Computed values

1. hexagonal Zr7Ni3 (P6_3mc): DFT (r2SCAN) H2 uptake by weight in the first reaction step 0.49 %
2. hexagonal ErInO3: hybrid DFT (HSE06) (remark: 4f levels left out) calculated energy band gap 3.51 eV
3. tetragonal GaZrNbO6 (P4_2nm): DFT (r2SCAN) formation energy per atom -2.90 eV atom⁻¹
4. tetragonal Na3BeH5 (100) surface (I4/mcm): DFT (r2SCAN) surface energy γ 0.34 J/m²
5. monoclinic Hg2InBi5 (111) surface (Cm): r2SCAN+rVV10 surface energy γ 0.43 J/m²
6. GdZnSn (P63/mmc): DFT (r2SCAN) (remark: the magnetic order is undecided) largest atomic magnetic moment 7.30 Bohr magnetons, μ0M 1.26 T, magnitude of the spin polarisation P at the Fermi energy 36 %, ferromagnetic stabilization energy relative to the lowest competing magnetic order 3.6 meV per magnetic atom
7. Ni2Mn3O8 (C2/m), start: r²SCAN: G0W0@r2SCAN r2SCAN+G0W0 band gap 2.17 eV, G0W0/r2SCAN lowest spin-allowed direct bandgap 2.34 eV, CBM spin splitting (G0W0, r²SCAN starting point) 0.09 eV, spin splitting ΔE_VBM (G₀W₀/r²SCAN) 0.06 eV
8. MgTe6O13 (R-3): diffusion Monte Carlo on cohesion (with LDA's fixed nodes, against r2SCAN) ΔE_coh (DMC − DFT) -0.22 eV atom⁻¹
9. monoclinic BaSn3S4 (Pm): the RPA on formation and cohesion (on r2SCAN's orbitals) cohesive energy in the random-phase approximation 3.81 eV atom⁻¹
10. cubic Sc4Rh7Ge6 (Im-3m): DFT (r2SCAN) total magnetic moment per atom 0.00 μ_B/atom
11. tetragonal Zn2SiTe4 (I-42m): r2SCAN+rVV10 G-modulus 20 GPa, Young's modulus E 52 GPa
12. tetragonal Ba4Nb4O11 (001) surface (P4/mmm): DFT (r2SCAN) surface energy γ 1.06 J/m²
13. tetragonal CoZnGa (001) surface (P4/nmm): DFT (r2SCAN) surface energy γ 0.81 J/m²
14. tetragonal Ba3FeSbO7 (I4mm): DFT (r2SCAN) total magnetic moment per atom 0.00 μ_B/atom
15. trigonal Ti6O (P-31c): DFT (r2SCAN) G-modulus 30 GPa, Young's modulus E 84 GPa
16. tetragonal ThOs2Ge2 (103) surface (I4/mmm): DFT (r2SCAN) surface energy γ 1.54 J/m²